tetragonal NbFe4 (I4/mmm) by SCAN => density of states within about 0.2 eV of the Fermi level 0.703 states/eV per atom, spin polarisation near the Fermi level -35.30 %, largest spin moment on one atom 2.725 μB
orthorhombic CoPtSi2 (Pmc2_1) by r2SCAN meta-GGA => density of states within about 0.2 eV of the Fermi level 0.190 states/eV per atom
orthorhombic Sr2Au2ZnSi5 (Amm2), -1% [100] uniaxial strain by HSE06 hybrid DFT => density of states within about 0.2 eV of the Fermi level 0.324 states/eV per atom
orthorhombic Ti4NiAg (Cmmm) by DFT (PBEsol) => density of states within about 0.2 eV of the Fermi level 0.698 states/eV per atom, shear modulus (Hill average) 54.07 GPa, Young's modulus (Hill average) 143.7 GPa, Poisson's ratio (Hill average) 0.329, longitudinal speed of sound in a polycrystal 5.750 km/s, transverse speed of sound in a polycrystal 2.902 km/s
tetragonal Cu2Al (I4/mmm), constrained to the Au2Al lattice by HSE06 hybrid DFT => density of states within about 0.2 eV of the Fermi level 0.253 states/eV per atom, mean Fermi velocity 11.58 10⁵ m/s
hexagonal HfAg2 (P6/mmm) by DFT (PBEsol) => density of states within about 0.2 eV of the Fermi level 0.592 states/eV per atom, mean Fermi velocity 5.332 10⁵ m/s, shear modulus (Hill average) 49.20 GPa, Young's modulus (Hill average) 131.3 GPa, elastic constant C11 226.6 GPa, elastic constant C12 114.3 GPa
tetragonal HfZrZnGa (I-4m2) by r²SCAN+SOC => density of states within about 0.2 eV of the Fermi level 0.659 states/eV per atom, mean Fermi velocity 3.838 10⁵ m/s
tetragonal Ba2Li2CoO2Se2 (I4/mmm) by rVV10 => density of states within about 0.2 eV of the Fermi level 0.305 states/eV per atom, spin polarisation near the Fermi level -77.57 %, largest spin moment on one atom 1.913 μB